First-principles data

[DFT (r2SCAN)] GaLa4Ge2 [I-42d]: resistivity times mean free path along worst axis = 38.3 ×10⁻¹⁶ Ω m²
[DFT (r2SCAN)] ZnCaBa [I4mm]: resistivity times mean free path along worst axis = 31.9 ×10⁻¹⁶ Ω m², spin polarisation of current = 3 %
[DFT (r2SCAN)] Ga3Rh2NiTi3 [P-62m]: resistivity times mean free path along worst axis = 170 ×10⁻¹⁶ Ω m²
[DFT (r2SCAN)] Pt7Ni4Ti [P-1]: resistivity times mean free path along worst axis = 14.7 ×10⁻¹⁶ Ω m², spin polarisation of current = 8 %
[DFT (r2SCAN)] La6C3F2 [C2/m]: resistivity times mean free path along worst axis = 33.2 ×10⁻¹⁶ Ω m², spin polarisation of current = -5 %
[DFT (r2SCAN)] Zr3BP [Cmcm]: resistivity times mean free path along worst axis = 24.5 ×10⁻¹⁶ Ω m²
[DFT (r2SCAN)] MnCo2CuN [P4/mmm]: resistivity times mean free path along worst axis = 21.5 ×10⁻¹⁶ Ω m², spin polarisation of current = -5 %
[DFT (r2SCAN)] TaMn2Se4 [P-1]: resistivity times mean free path along worst axis = 625 ×10⁻¹⁶ Ω m², spin polarisation of current = 100 %
[DFT (r2SCAN)] Ni2KS2 [I4/mmm]: resistivity times mean free path along worst axis = 42.5 ×10⁻¹⁶ Ω m², spin polarisation of current = -63 %
[DFT (r2SCAN)] Ni4GeSb [Cmcm]: resistivity times mean free path along worst axis = 19.8 ×10⁻¹⁶ Ω m²
[r2SCAN+rVV10] Bi4Ca2Sb [I4/mmm]: resistivity times mean free path along worst axis = 18.6 ×10⁻¹⁶ Ω m²
[DFT (r2SCAN)] AuZr4C2P [P-6m2]: resistivity times mean free path along worst axis = 101 ×10⁻¹⁶ Ω m²
[DFT (r2SCAN)] Ti4CuInC2 [P-6m2]: resistivity times mean free path along worst axis = 65.9 ×10⁻¹⁶ Ω m², spin polarisation of current = 9 %
[DFT (r2SCAN)] AlMo2Sc [P4mm]: resistivity times mean free path along worst axis = 55.3 ×10⁻¹⁶ Ω m²
[DFT (r2SCAN)] Sr6Au3N [P21/c]: resistivity times mean free path along worst axis = 84.0 ×10⁻¹⁶ Ω m²
[DFT (r2SCAN)] Sn4IrNi2 [C2/m]: resistivity times mean free path along worst axis = 25.6 ×10⁻¹⁶ Ω m²
[DFT (r2SCAN)] In5Ir4Ni [P4/mmm]: resistivity times mean free path along worst axis = 15.1 ×10⁻¹⁶ Ω m²
[DFT (r2SCAN)] SnRh4Ba2Sb3 [P-4m2]: resistivity times mean free path along worst axis = 39.2 ×10⁻¹⁶ Ω m²
[DFT (r2SCAN)] ScPdPtAg [Pmmm]: resistivity times mean free path along worst axis = 49.1 ×10⁻¹⁶ Ω m²
[DFT (r2SCAN)] Rh4RuLa2B4 [Fmmm]: resistivity times mean free path along worst axis = 52.4 ×10⁻¹⁶ Ω m²
[DFT (r2SCAN)] Au2Ag2Mg [C2/m]: resistivity times mean free path along worst axis = 10.5 ×10⁻¹⁶ Ω m²
[DFT (r2SCAN)] Nb2MnGa3 [R-3m]: resistivity times mean free path along worst axis = 32.6 ×10⁻¹⁶ Ω m²
[DFT (r2SCAN)] Ag2RhLa6C [P21/c]: resistivity times mean free path along worst axis = 36.0 ×10⁻¹⁶ Ω m²
[r2SCAN+rVV10] PbTlK2Br6 [P21/c]: resistivity times mean free path along worst axis = 65.8 ×10⁻¹⁶ Ω m²